First-principles data

r²SCAN+U run on Cu3Ru4O12 in Im-3 finished: magnetization M = 0.37 μ_B/atom
r²SCAN run on Cr3Na3SiSe8 in R-3m finished: magnetization M = 0.00 μ_B/atom
r²SCAN+U run on Na2Fe(CO3)(SO4) in P21/m finished: magnetization M = 0.00 μ_B/atom
r²SCAN run on LiLa2OsO6 in P21/c finished: magnetization M = 0.00 μ_B/atom
r²SCAN run on TcKCsF6 in P-31c finished: magnetization M = 0.33 μ_B/atom
r²SCAN+U run on NpNiAgO6 in P-31c finished: magnetization M = 0.01 μ_B/atom
r²SCAN run on Rh6YCaB4 in Pmmm finished: magnetization M = 0.02 μ_B/atom
r²SCAN+U run on U5Na7Si4O24 in P-1 finished: magnetization M = 0.03 μ_B/atom